[r2SCAN+rVV10] F-terminated β-Ga2O3(010) (11.6 F/nm²), reaction Ga* + F* + Sn(acac)2(g) → Ga(acac)* + SnF(acac)(g) at a top Ga atom (originally bonded to 3 F and 2 O), 1.37 nm² supercell (remark: not checked against measurements; the surface is metastable, as it has a lower form): reaction energy ΔE for taking up the ligand = -1.29 eV
[HSE06-D3(BJ)//r2SCAN+rVV10] FeCl2(10-14) facet, reaction Fe(acac)* + Cl* + Hacac(g) → Fe(acac)2* + HCl(g) at a top Fe atom (originally bonded to 5 Cl), 1.50 nm² supercell (remark: not checked against measurements): reaction energy ΔE for taking up the ligand = 0.15 eV
[rev-vdW-DF2//r2SCAN+rVV10] Co(0001) with an adatom, reaction CoCl2* + TMEDA(g) → CoCl2(TMEDA)* (TMEDA = tetramethylethylenediamine) at the added Co atom (originally bonded to 3 Co), 1.31 nm² supercell (remark: not checked against measurements; a ligand lies nearer to the terrace than to the adatom; a state may be metastable): reaction energy ΔE for taking up the ligand = -1.97 eV
[HSE06-D3(BJ)//r2SCAN+rVV10] clean (0001) facet of α-Al2O3, reaction Al(hfac)* + Hhfac(g) → Al(hfac)2* + H* (on O) at a top Al atom (originally bonded to 3 O), 1.37 nm² supercell (remark: not checked against measurements; crowded by its periodic images): reaction energy ΔE for taking up the ligand = -2.34 eV